Computed values

Crystal, Space group, System, Theory, Remark, Result
orthorhombic ordered Hf0.5Zr0.5O2, #65, "point defect La_{Hf}, using elemental reference phases for the atomic chemical potentials", rev-vdW-DF2 with HSE06 band edges, not checked against measurements, formation energy ΔEf with the Fermi level at the center of the bandgap 1.92 eV; ground-state defect charge for EF − EV = Eg/2 -1 e
Si2ON2, Cmc21, "interstitial Pd, with the pure elements as reservoirs", r²SCAN with HSE06 band edges, a lower state may be missing; not checked against measurements, formation energy ΔEf with the Fermi level at the center of the bandgap 2.95 eV; ground-state defect charge for EF − EV = Eg/2 0.00 e
aluminum nitride (AlN), -, "point defect Fe_{i}, using elemental reference phases for the atomic chemical potentials", rev-vdW-DF2 with HSE06 band edges, a lower state may be missing; not checked against measurements, formation energy ΔEf with the Fermi level at the center of the bandgap 6.16 eV; ground-state defect charge for EF − EV = Eg/2 1 e
ZrO2, P42/nmc, "Si on Zr's site, with the pure elements as reservoirs", r²SCAN with HSE06 band edges, not checked against measurements, formation energy ΔEf with the Fermi level at the center of the bandgap 3.17 eV; ground-state defect charge for EF − EV = Eg/2 0.00 e
cubic dysprosium oxide (Dy2O3), #206, "point defect As_{O}, using elemental reference phases for the atomic chemical potentials", HSE, the guest's 4f shell is frozen; not checked against measurements, formation energy ΔEf with the Fermi level at the center of the bandgap 7.11 eV; ground-state defect charge for EF − EV = Eg/2 1 e; defect formation energy at the valence band maximum (q = +3) 0.28 eV; defect formation energy at the valence band maximum (q = +1) 4.37 eV; defect formation energy at the valence band maximum (q = -1) 11.22 eV
monoclinic Al7BN8, #8, "point defect P_{i}, chemically ordered alloy, elemental reservoirs (Δμi = 0 for all species)", r²SCAN with HSE06 band edges, a lower state may be missing; an unsure finite-size correction; not checked against measurements, formation energy ΔEf with the Fermi level at the center of the bandgap 4.02 eV; ground-state defect charge for EF − EV = Eg/2 3 e
tetragonal hafnium oxide (HfO2), #137, "point defect C_{O}, using elemental reference phases for the atomic chemical potentials", rev-vdW-DF2 with HSE06 band edges, an unsure finite-size correction; not checked against measurements, formation energy ΔEf with the Fermi level at the center of the bandgap 7.36 eV; ground-state defect charge for EF − EV = Eg/2 6 e
monoclinic ordered In0.125Al0.875N, #8, "point defect Ca_{In}, chemically ordered alloy, elemental reservoirs (Δμi = 0 for all species)", r²SCAN with HSE06 band edges, not checked against measurements, formation energy ΔEf with the Fermi level at the center of the bandgap 0.09 eV; ground-state defect charge for EF − EV = Eg/2 -1 e
zinc selenide (ZnSe), -, "point defect Au_{Zn}, using elemental reference phases for the atomic chemical potentials", rev-vdW-DF2 with HSE06 band edges, not checked against measurements, formation energy ΔEf with the Fermi level at the center of the bandgap 2.31 eV; ground-state defect charge for EF − EV = Eg/2 -1 e
rhombohedral indium gallium zinc oxide (ZnInGaO4), #160, "point defect B_{i}, using elemental reference phases for the atomic chemical potentials", r²SCAN with HSE06 band edges, a lower state may be missing; an unsure finite-size correction; not checked against measurements, formation energy ΔEf with the Fermi level at the center of the bandgap -3.02 eV; ground-state defect charge for EF − EV = Eg/2 3 e
alpha-GeSe, Pnma, "interstitial Zn, with the pure elements as reservoirs", HSE, a lower state may be missing; not checked against measurements, formation energy ΔEf with the Fermi level at the center of the bandgap 0.91 eV; ground-state defect charge for EF − EV = Eg/2 2 e; defect formation energy at the valence band maximum (q = +2) -0.45 eV; defect formation energy at the valence band maximum (q = 0) 0.96 eV
indium nitride (InN), -, "point defect Cu_{In}, using elemental reference phases for the atomic chemical potentials", r²SCAN with HSE06 band edges, an unsure finite-size correction; not checked against measurements, formation energy ΔEf with the Fermi level at the center of the bandgap 3.14 eV; ground-state defect charge for EF − EV = Eg/2 1 e
3C-silicon carbide, #216, "point defect Zn_{i}, using elemental reference phases for the atomic chemical potentials", rev-vdW-DF2 with HSE06 band edges, a lower state may be missing; not checked against measurements, formation energy ΔEf with the Fermi level at the center of the bandgap 5.61 eV; ground-state defect charge for EF − EV = Eg/2 2 e
argutite (germanium dioxide), -, "point defect Ti_{Ge}, using elemental reference phases for the atomic chemical potentials", r²SCAN with HSE06 band edges, not checked against measurements, formation energy ΔEf with the Fermi level at the center of the bandgap -4.16 eV; ground-state defect charge for EF − EV = Eg/2 0.00 e
cubic boron arsenide, -, "point defect Cr_{B}, using elemental reference phases for the atomic chemical potentials", r²SCAN with HSE06 band edges, not checked against measurements, formation energy ΔEf with the Fermi level at the center of the bandgap 2.96 eV; ground-state defect charge for EF − EV = Eg/2 0.00 e
gallium antimonide (GaSb), -, "point defect Y_{Ga}, using elemental reference phases for the atomic chemical potentials", r²SCAN+rVV10 with HSE06 band edges, an unsure finite-size correction; not checked against measurements, formation energy ΔEf with the Fermi level at the center of the bandgap -0.10 eV; ground-state defect charge for EF − EV = Eg/2 0.00 e
orthorhombic perovskite lead zirconate, #55, "point defect Ag_{Pb}, at the 4h Wyckoff position, 8-fold O coordination averaging 2.73 Å, pure elements as reservoirs", rev-vdW-DF2 with HSE06 band edges, not checked against measurements, formation energy ΔEf with the Fermi level at the center of the bandgap 1.84 eV; ground-state defect charge for EF − EV = Eg/2 -1 e
wurtzite CdSe, P63mc, "Al on Cd's site, with the pure elements as reservoirs", HSE, not checked against measurements, formation energy ΔEf with the Fermi level at the center of the bandgap -1.06 eV; ground-state defect charge for EF − EV = Eg/2 1 e; defect formation energy at the valence band maximum (q = +1) -1.85 eV
tetragonal ordered Ge0.25Si0.75, #115, "point defect Sr_{Si}, ordered alloy, Wyckoff position 2g with 2 Si and 2 Ge neighbors at an average distance of 2.38 Å, chemical potentials of the pure elements", r²SCAN with HSE06 band edges, not converged with the cell's size; not checked against measurements, formation energy ΔEf with the Fermi level at the center of the bandgap 2.92 eV; ground-state defect charge for EF − EV = Eg/2 0.00 e
orthorhombic silicon carbodiimide nitride (Si2CN4), #41, "point defect F_{N}, at the 8b position with 1 carbon neighbors averaging 1.21 Å away, atoms exchanged with the elements in their pure form", HSE, not checked against measurements, formation energy ΔEf with the Fermi level at the center of the bandgap -1.81 eV; ground-state defect charge for EF − EV = Eg/2 0.00 e; defect formation energy at the valence band maximum (q = 0) -1.81 eV
2H-tungsten diselenide, #194, "point defect Mo_{W}, using elemental reference phases for the atomic chemical potentials", HSE, a hybrid suits this metal reservoir poorly; not checked against measurements, formation energy ΔEf with the Fermi level at the center of the bandgap -0.39 eV; ground-state defect charge for EF − EV = Eg/2 0.00 e; defect formation energy at the valence band maximum (q = 0) -0.39 eV
alpha-alumina, #167, "point defect Er_{Al}, using elemental reference phases for the atomic chemical potentials", r²SCAN with HSE06 band edges, the guest's 4f shell is frozen; not checked against measurements, formation energy ΔEf with the Fermi level at the center of the bandgap 1.11 eV; ground-state defect charge for EF − EV = Eg/2 0.00 e
cubic ordered InAs0.25P0.75, #215, "point defect Cl_{P}, chemically ordered alloy, elemental reservoirs (Δμi = 0 for all species)", HSE, not checked against measurements, formation energy ΔEf with the Fermi level at the center of the bandgap -0.33 eV; ground-state defect charge for EF − EV = Eg/2 2 e; defect formation energy at the valence band maximum (q = +2) -1.48 eV; defect formation energy at the valence band maximum (q = 0) 0.66 eV
C, Fd-3m, "Cu on C's site, with the pure elements as reservoirs", HSE, not checked against measurements, formation energy ΔEf with the Fermi level at the center of the bandgap 9.63 eV; ground-state defect charge for EF − EV = Eg/2 0.00 e; defect formation energy at the valence band maximum (q = +1) 8.85 eV; defect formation energy at the valence band maximum (q = 0) 9.63 eV; defect formation energy at the valence band maximum (q = -1) 12.38 eV; defect formation energy at the valence band maximum (q = -2) 16.37 eV